1. oxygen-vacancy–hydrogen complex near the interface of an amorphous Al<sub>2</sub>O<sub>3</sub> film on amorphous InGa<sub>3</sub>Zn<sub>2</sub>O<sub>8</sub>, 1.1 Å into the amorphous InGa3Zn2O8 from interface 1: r²SCAN (remark: one site in one model; a lower structure may be missing; the passivant doesn't stay bonded at the defect; includes a wider rearrangement of the stack; an unsure charge correction; not checked against measurements) binding energy (positive if bound) relative to interstitial H 5.5 Å into the amorphous InGa3Zn2O8 (Fermi level at the VBM of amorphous InGa3Zn2O8) 0.12 eV, binding energy (positive if bound) relative to interstitial H 5.5 Å into the amorphous InGa3Zn2O8 (Fermi level at mid-gap of amorphous InGa3Zn2O8) 0.12 eV, binding energy (positive if bound) relative to interstitial H 5.5 Å into the amorphous InGa3Zn2O8 (Fermi level at the CBM of amorphous InGa3Zn2O8) 0.12 eV